First-principles data

## SiCl2 adsorbed on Si-terminated t-WSi2(112)
optB88-vdW//rev-vdW-DF2 results
remark: the same calculation in rev-vdW-DF2 missed its lab check
energy of adsorption (negative = exothermic): -2.17 eV
ΔE_form with HCl, SiH4 and H2 gases as the energy reference: -2.43 eV

## atomic F adsorbed on Rh(111) precovered with 23.8 B per nm², 1.01 nm² cell
rev-vdW-DF2 results
remark: this method missed its lab check on clean surfaces; the surface itself rearranges; the layer has a lower arrangement that the search missed
energy of adsorption (negative = exothermic): -6.04 eV
ΔΔE_ads vs. clean surface (positive = weaker binding): -2.27 eV

## TiCl4 on mono-H-terminated Ge(100)-(2×1), both dimer atoms carrying one H each, undissociated, 0.78 molecules/nm²
RPBE-D3//r²SCAN+rVV10 results
remark: not checked against measurements
adsorption energy, defined as E(adsorbate/surface) − E(surface) − E(free adsorbate): -0.48 eV

## HCHO adsorbate on NiSi2(111), Si-terminated
rev-vdW-DF2 results
remark: this method missed its lab check
energy of adsorption (negative = exothermic): -1.47 eV
ΔE_form with CH4, H2O and H2 gases as the energy reference: 0.87 eV

## SiH3(NMe2) adsorbed on fluorinated monoclinic ZrO2(-111), with 18.0 F per nm², undissociated, 0.75 molecules/nm²
ωB97M-V//r²SCAN+rVV10 results
remark: not checked against measurements; the surface is metastable, as it has a lower form; a bond of the surface opens
adsorption energy, defined as E(adsorbate/surface) − E(surface) − E(free adsorbate): -0.91 eV

## pyridine adsorbed on bare anatase TiO2(101), undissociated, 0.86 molecules/nm²
r²SCAN+rVV10 results
adsorption energy, defined as E(adsorbate/surface) − E(surface) − E(free adsorbate): -1.35 eV

## NMe3 adsorbed on amorphous SiO2 with 4.1 F per nm², undissociated, 0.69 molecules/nm²
r²SCAN+rVV10 results
remark: not checked against measurements; one small patch, and a learned potential made the glass; the surface is metastable, as it has a lower form
adsorption energy, defined as E(adsorbate/surface) − E(surface) − E(free adsorbate): -0.64 eV

## AsH3 adsorbate on the clean (111) surface of platinum, undissociated, 0.94 molecules/nm²
RPBE results
remark: the same calculation in r2SCAN+rVV10 missed its lab check; at best metastable, as a reacted form is lower in r2SCAN+rVV10
adsorption energy, defined as E(adsorbate/surface) − E(surface) − E(free adsorbate): -0.78 eV

## TaCl5 on amorphous Si3N4 (4.3 NH2 and 4.3 NH per nm²), undissociated, 0.86 molecules/nm²
HSE06-D3//r²SCAN+rVV10 results
remark: not checked against measurements; one small patch, and a learned potential made the glass; the surface is metastable, as it has a lower form; a bond of the surface opens
adsorption energy, defined as E(adsorbate/surface) − E(surface) − E(free adsorbate): -2.29 eV

## SiH(NMe2)3 adsorbed on bare W(110), undissociated, 0.88 molecules/nm²
rev-vdW-DF2 results
remark: the same calculation in r2SCAN+rVV10 missed its lab check; at best metastable, as a reacted form is lower in r2SCAN+rVV10
adsorption energy, defined as E(adsorbate/surface) − E(surface) − E(free adsorbate): -1.93 eV

## MoCl5 adsorbed on C2H5-precovered Mo(110) with 3.6 C2H5 per nm², in-plane cell area 1.12 nm²
RPBE//rev-vdW-DF2 results
remark: the same calculation in rev-vdW-DF2 missed its lab check on clean surfaces; the layer rearranges into a higher form than its reference, and a lower one may exist; it may split as it lands
energy of adsorption (negative = exothermic): -3.06 eV

## SiMe3Cl adsorbed on Si(100)-(2×1), with one Cl on each dimer atom, coverage 0.85 per nm², intact
RPA+rSE@PBEsol//r²SCAN+rVV10 results
remark: not checked against measurements
adsorption energy, defined as E(adsorbate/surface) − E(surface) − E(free adsorbate): -0.29 eV